Ga₂CaAsPO₇ (R3, rhombohedral) by DFT-r2SCAN -> energy of formation -2.11 eV per atom
Sc2TeS (R3m), (11-20) surface, 3.8 Å film by DFT-r2SCAN -> mean distance to the nearest neighbour 2.552 Å, distance between the film's outermost nuclei 3.196 Å, shortest distance between two atoms 2.449 Å
MgCaBa₆ (I4/mmm, tetragonal) by MACE-MPA-0 (machine-learned potential) -> lowest optical phonon at the zone centre (negative if imaginary) 33.16 cm⁻¹
In₂AuNiPd (P3m1, trigonal), Pd_In⁰ defect (next to 3 Au and 6 Pd), 30-atom host supercell, chemical potentials taken from the elemental phases by DFT-PBEsol -> defect formation energy 1.02 eV
Sc3RhGaAl2Sn2 (Amm2), (010) surface, 17.9 Å film by DFT-HSE06 (remark: doubtful: it includes the strain energy of another functional's geometry) -> surface energy 1.06 J/m²
AlZn₂SrSi (I4mm, tetragonal), v_Si⁰ defect, 25-atom supercell by r2SCAN+SOC -> density of states within about 0.4 eV of the Fermi level 0.293 states/eV per atom
Cr₂Mo (P6₃/mmc, hexagonal), Cr_Mo⁰ defect, 36-atom supercell by DFT-r2SCAN (remark: doubtful) -> density of states within about 0.4 eV of the Fermi level 1.166 states/eV per atom, spin polarisation near the Fermi level 1.98 %, net spin moment of the cell 3.707 μB, largest spin moment on one atom 2.885 μB
ordered Ga₀.₂Al₀.₈P₀.₄As₀.₆ (Imm2, orthorhombic), (100) facet, 4.0 Å thick by DFT-HSE06 -> ionization potential 6.12 eV